First-principles data

Calculations on the band of the Hf-O stretch of OH bonded to Hf (the lower in wavenumber of 2 such; one mode per cell) at the reacting site before the step O-H* + O-Hf(OH)3* → (O)2Hf(OH)2* + H2O (earlier: HfCl4 binds at O-H and loses Cl as HCl, then H2O replaces the grafted group's Cl with OH, releasing HCl (three times)) on amorphous SiO2 with 4.1 OH per nm² (1.5 nm² cell) with r2SCAN+rVV10 (remark: such values missed their lab check in r2SCAN+rVV10; one small patch, and a learned potential made the glass) yield a harmonic wavenumber of 574 cm-1 and a harmonic wavenumber with D in place of H of 550 cm-1.

With r2SCAN+rVV10, we obtain for the band of the O-H stretch of hydrogen-bonded OH bonded to two Hf (the lower in wavenumber of 2 such; one mode per cell) at the reacting site after the step O-H* + O-Hf(OH)3* → (O)2Hf(OH)2* + H2O (earlier: HfCl4 binds at O-H and loses Cl as HCl, then H2O replaces the grafted group's Cl with OH, releasing HCl (three times)) on hydroxylated ($\bar{1}$11) surface of monoclinic HfO$_2$ with 2.3 terminal OH/nm² and 2.3 bridging OH/nm² (1.3 nm² cell) (remark: such values missed their lab check in r2SCAN+rVV10; the product may have lower forms) a harmonic wavenumber of 3121 cm-1 and a harmonic wavenumber with D in place of H of 2276 cm-1.